## SiGe (F-43m) with In replacing 3.7% of the Si atoms (8.7×10²⁰ cm⁻³), ordered alloy host at its undoped r2SCAN lattice constants, with a periodic neutral impurity array
DFT-r2SCAN results
remark: the same calculation in HSE06 missed its lab check
change from spin-orbit coupling in the optical effective mass (undoped host with as many holes in rigid bands): 8 %

## monoclinic β-Ga2O3 (C2/m) with 2.5% of the Ga atoms replaced by Zr (9.5×10²⁰ cm⁻³), periodic array of neutral dopants, site beside 6 O, at the undoped r2SCAN lattice
DFT-r2SCAN results
remark: the same calculation in HSE06 missed its lab check
change from spin-orbit coupling in the optical effective mass (undoped host with as many electrons in rigid bands): 0.0 %

## c-Si (Fd-3m) at a substitutional Sb doping level of 7.7×10²⁰ cm⁻³ (atomic fraction 1.56%), periodic arrangement of neutral dopant atoms, cell size and shape as in the undoped r2SCAN bulk
DFT-r2SCAN results
remark: the same calculation in HSE06 missed its lab check
change from spin-orbit coupling in the optical effective mass (undoped host with as many electrons in rigid bands): 0.0 %

## Al-doped Si (Fd-3m, 3.12 at.% substitutional Al, 1.5×10²¹ cm⁻³), periodic arrangement of neutral dopant atoms, cell size and shape as in the undoped r2SCAN bulk
DFT-r2SCAN results
remark: the same calculation in HSE06 missed its lab check
change from spin-orbit coupling in the optical effective mass (undoped host with as many holes in rigid bands): 1 %